First-principles data

formula & space group & case & method & result \\
\hline
RbFeF6 & R-3 & - & r2SCAN+U & net magnetic moment μ 0.0 μB/atom \\
Ce1 O3 V1 & Pnma & - & r2SCAN+U & B_0 181 GPa \\
2H-MoS₂ & P6₃/mmc & carriers: electrons & PBEsol, with HSE06's band energies & mobility of electrons along the most favourable axis, calculated with full matrix elements 290 cm²/Vs; μ_e ⊥ c (tetragonal, trigonal or hexagonal) 290 cm²/Vs; mobility of electrons along the unique axis c of a uniaxial crystal 1 cm²/Vs; electron weighted mobility μ_w 700 cm²/Vs; electron transport lifetime τ_tr 71 fs; n-type Seebeck coefficient magnitude predicted by that model for 10¹⁸ carriers/cm³ 530 μV/K \\
Be1 S4 Zn3 & P-43m & temperature: 300 & Boltzmann equation in PET-MAD, on a structure that the potential relaxed and DFT didn't & orientationally averaged κ_ph at room temperature from the BTE with MLIP force constants 19.86 W m-1 K-1; κ_L along the highest-κ_L direction (BTE, MLIP, 300 K) 19.86 W m-1 K-1; lattice thermal conductivity along the least conductive direction at room temperature (BTE, machine-learned potential) 19.86 W m-1 K-1; MLIP-based Boltzmann-transport lattice thermal conductivity anisotropy (highest/lowest direction) at room temperature 1.00; κ_L,avg (300 K, isotopically pure, BTE, MLIP) 21.79 W m-1 K-1; average phonon linewidth as a percentage of frequency at room temperature from a BTE calculation with a machine learning potential (MLP) 0.75 % \\